First-principles data

When orthorhombic ZrPtSi (space group Pnma, #62) (uniaxial strain ε = +2% along [001]) is calculated with r²SCAN, the theoretical band gap is 0.0 eV.

When monoclinic Ti17O47 (space group P2/m, #10) is calculated with r²SCAN, the density of states within about 0.4 eV of the Fermi level is 0.342 states/eV per atom, the spin polarisation near the Fermi level is -99.30 % and the largest spin moment on one atom is 0.905 μB.

We ran DD-RSH-CAM on monoclinic C10H4Br2N4S4 (space group P2_1/c, #14) (under an applied pressure of 1 GPa) and found that its theoretical smallest direct gap is 2.714 eV.

When YIn2AlN4 (space group P4/mmm) is calculated with AK13 (remark: doubtful), the mean electronic relative permittivity is 8.085 and the long-wavelength refractive index (mean over directions) is 2.843.

We ran SG4 on monoclinic Pb3Zn4S7 (space group Cm, #8) and found that its theoretical smallest direct gap is 1.309 eV.

When rhombohedral caesium tribromide (CsBr3) (space group R-3m, #166) is calculated with GGA-PBEsol, the volume is 57 Å³ per atom.

When rhombohedral carbonyl sulphide (COS) (space group R3m, #160) (under an applied pressure of 8 GPa) is calculated with r2SCAN+D3(BJ)-ATM, the theoretical smallest direct gap is 4.290 eV.

We ran GGA-PBEsol on tetragonal La5AgS8 (space group I-4, #82) (under biaxial strain of +1.6% in the (100) plane) and found that its energy relative to the unstrained cell is 3.793 meV/atom and its mean in-plane stress, positive in tension is 1.842 GPa.

When monoclinic C22H8NiO6S12 (space group P2_1/c, #14) (under an applied pressure of 1.5 GPa) is calculated with rVV10 (remark: doubtful), the electron effective mass is 1.78 electron masses.

We ran WC on tetragonal CaIn2Sb (space group P4/mmm, #123) and found that its formation energy is -0.5 eV per atom.

We ran HSE on Mg4Bi2O (space group I4/mmm) and found that its theoretical smallest direct gap is 1.089 eV.

We ran r2SCAN+D3(BJ) on C6Br4O6Ru2 (space group C2/m) (+3.6% shear strain between [100] and [010]) (remark: doubtful) and found that its electron effective mass is 3.28 electron masses.

When hexagonal Y3PdNiCuAl3 (space group P-6, #174) is calculated with HSE, the lowest optical phonon at the zone centre (negative if imaginary) is 103.6 cm⁻¹.

When tetragonal Ca3CuN2O (space group P4/mmm, #123) is calculated with GGA-PBEsol, the elastic constant C33 is 247.9 GPa, the elastic constant C44 is 45.73 GPa, the Poisson's ratio (Hill average) is 0.262, the longitudinal speed of sound in a polycrystal is 6.828 km/s, the transverse speed of sound in a polycrystal is 3.878 km/s and the elastic Debye temperature is 525.8 K.

We ran r²SCAN on hexagonal Sr2Zn3Al (space group P-6m2, #187) and found that its volume is 26 Å³ per atom.

When hexagonal Ti4Al3 (space group P6/mmm, #191) (uniaxial strain ε = +1% along [11-20]) is calculated with HSE, the theoretical band gap is 0.0 eV.